Formula	Space group	System	Theory	Remark	Result
Ag2Bi2O4Se2Zr	#139	+1.5% biaxial strain in the (001) plane	GGA-PBEsol	-	calculated E_gap 0.5 eV
Sc3CoAg2	P4/mmm	-	TPSS	-	electronic density of states near the Fermi level (within about 0.2 eV) 0.726 states/eV per atom; degree of spin polarisation around E_F 7.76 %; maximum local spin moment 0.974 μ_B
CoIrLa	#74	-	HSE06	-	calculated E_gap 0.0 eV
LiTaRhTl	F-43m	-	HSE06	-	volume 16 Å³ per atom
SrCaFeN2	C2/m	-	GGA-PBEsol	not the ground state	avg. NN distance at the Sr site (4 neighbors) 2.576 Å
Bi2P6Sn3	#160	on the lattice of Bi2Sn3As6	rSCAN	-	calculated E_gap 0.0 eV
Co7Pt	#187	-	GGA-PBEsol	-	magnetic moment 1.5 Bohr magnetons per atom
Ni4BPb	P4/mmm	-	PET-OMat-S (machine-learned potential)	-	stiffness matrix element C44 28.18 GPa; ν_H 0.364; longitudinal wave speed c_L in a polycrystal 4.480 km/s; transverse wave speed c_T in a polycrystalline solid 2.070 km/s; Debye temperature from elastic constants 294.4 K
GeMnZn	#129	-	GGA-PBEsol	not the ground state; without LO-TO splitting	highest-frequency Γ mode without LO–TO splitting 285 cm^-1
Mn2Pt3Zn	#164	-	GGA-PBEsol	not the ground state	magnetic moment 1.4 Bohr magnetons per atom
Al5GaP4Sb2	#8	-	GGA-PBEsol	doubtful	m_e* 0.34 m_0
BaLuTe2H	P4/mmm	on the lattice of BaLuTe2F	PET-MAD-S 1.6 (machine-learned potential)	-	compression modulus 39 GPa
CoTa	#166	-	EAM (force field)	doubtful: it relaxed to a cell whose proportions differ from the given one's by over 8%	volume 14 Å³ per atom
AsBa4Hg2P3	#1	P1 order with 44% unlike pairs	GGA-PBEsol	doubtful: it relaxed to a cell whose proportions differ from the given one's by over 8%	heat of formation -0.9 eV per atom
KRuO3	P21/m	-	HSE06	-	magnetic moment 0.2 Bohr magnetons per atom
Hf2MoS2SnTe6	#10	-	r²SCAN+rVV10	-	avg. NN distance at the Mo site (6 neighbors) 2.629 Å